WC gives Pt3Fe (space group Pm-3m) (on the lattice of Co3Fe) a net magnetization of 0.73 μB/atom. As measured, unstrained Pt3Fe (disordered fcc, Fm-3m) has a saturation moment per atom of 1 μB (disordered by cold working, low temperature). SCAN gives Fe2OS (space group R3m) a net magnetization of 0.00 μB/atom. PBEsol gives rhombohedral Co2PtNi2 (space group R3m) (+3.6% biaxial strain in the (11-20) plane, other dimensions held) a net magnetization of 1.00 μB/atom. r2SCAN+rVV10 predicts that tetragonal FePd3Cu3Al (space group P-4m2) has a net magnetization of 0.47 μB/atom. PBE gives NiO (space group Fm-3m) (+1.2% biaxial strain in the (001) plane) (remark: not the ground state; doubtful) a net magnetization of 0.79 μB/atom. HSE06 gives monoclinic vanadous chloride (space group C2/m) a net magnetization of 0.00 μB/atom. vdW-DF-cx gives trigonal CoAgGa (space group P3m1) (spins ferromagnetic) a net magnetization of 0.35 μB/atom. PBE gives G-phase Ta6Fe16Si7 (space group Fm-3m) a net magnetization of 0.00 μB/atom. PBEsol predicts that tetragonal VCr2O6 (space group P42/mnm) has a net magnetization of 0.56 μB/atom. PBEsol predicts that cubic Eu2PtAu (space group Fm-3m) (+1.2% biaxial strain in the (001) plane) has a net magnetization of 3.46 μB/atom. PBE gives monoclinic MnFe3 (space group C2/m) (+3% uniaxial strain along [001]) a net magnetization of 0.00 μB/atom. r2SCAN gives monoclinic CsMn3P5O19 (space group Cm) a net magnetization of 0.32 μB/atom. PBEsol gives orthorhombic Lu2FeCoC2 (space group Pmmm) (-1.2% biaxial strain in the (100) plane) a net magnetization of 0.22 μB/atom. HSE06 predicts that hexagonal VHI (space group P63/mmc) has a net magnetization of 1.00 μB/atom. PBE gives Fe4Co2PtNi (space group C2/m) a net magnetization of 1.85 μB/atom. PBEsol gives BaCoOSe (space group Cmcm) (-1.2% biaxial strain in the (001) plane) a net magnetization of 0.71 μB/atom. r2SCAN+rVV10 predicts that cubic Mo3Fe3N (space group Fd-3m) (remark: not the ground state) has a net magnetization of 1.02 μB/atom. PBE gives PrOBr (space group P4/nmm) (on the lattice of PrOCl) a net magnetization of 0.67 μB/atom. PBEsol gives tetragonal ZrVN2 (space group P4/mmm) (+1.5% uniaxial strain along [110]) a net magnetization of 0.22 μB/atom. r2SCAN predicts that FeCo3 (space group P4/mmm) has a net magnetization of 2.06 μB/atom. HSE06 predicts that tetragonal Mg2CdFeO4 (space group P4/mmm) (at 10 GPa) has a net magnetization of 0.50 μB/atom. r2SCAN gives tetragonal vanadium dioxide fluoride (space group P4/mmm) (on the lattice of NbO2F) a net magnetization of 0.00 μB/atom. LDA predicts that tetragonal Sr2Mn2O5 (space group P4/mmm) (started as P4/mmm) (remark: not the ground state) has a net magnetization of 0.77 μB/atom. PW91 gives trigonal Ni2SeTe (space group P-3m1) (on the lattice of Cr2SeTe) a net magnetization of 0.15 μB/atom.